DFT results

TiCuAl₅ in No. 160, Zr dopant on a Ti site, 1 in 4 by HSE06 hybrid DFT => substitution energy 0.1 eV
La₆GeSe₅ in No. 12, S dopant on a Se site (site 3 of 3), 1 in 15 by SevenNet-0 (machine-learned potential) => substitution energy -0.3 eV
HfPtS₂Se₂ in No. 164, I dopant on a Se site, 1 in 8 by rev-vdW-DF2 => substitution energy 0.6 eV
Sr₃Ni₄Sb₄ in No. 121, La dopant on a Sr site, 1 in 9 by DFT-LDA (remark: doubtful: it includes the strain energy of another functional's geometry) => substitution energy -0.1 eV
purple plague (AuAl₂), Zn dopant on an Al site, 1 in 16 by PET-MAD-S 1.6 (machine-learned potential) => substitution energy 0.6 eV
Sb₂AsSe₂ in No. 12, P dopant on a Sb site (3-fold site), 1 in 12 by r2SCAN+rVV10 (remark: doubtful: it includes the strain energy of another functional's geometry) => substitution energy 0.5 eV
Nb3Cr3C in Fd-3m, Mo substituting for Nb, 1 in 12 by r2SCAN meta-GGA => substitution energy 0.6 eV
Ba₂AgGa₃ in No. 69, K dopant on a Ba site (next to 2 Ag and 10 Ga), 1 in 8 by r2SCAN+rVV10 (remark: doubtful: it includes the strain energy of another functional's geometry) => substitution energy 1.4 eV
potassium nitride in No. 193, P dopant on a N site, 1 in 6 by vdW-DF2 => substitution energy -1.9 eV
YScInN3 in P2/m, P substituting for N (next to 3 In, 1 Sc and 2 Y), 1 in 12 by DFT-LDA (remark: doubtful: it includes the strain energy of another functional's geometry) => substitution energy 3.0 eV
ditantalum silicide in No. 140, Be dopant on a Si site, 1 in 8 by DFT (PBEsol) => substitution energy 0.7 eV
Pd₂TlSe₃ in No. 164, Pb dopant on a Tl site, 1 in 6 by r2SCAN meta-GGA => substitution energy 0.3 eV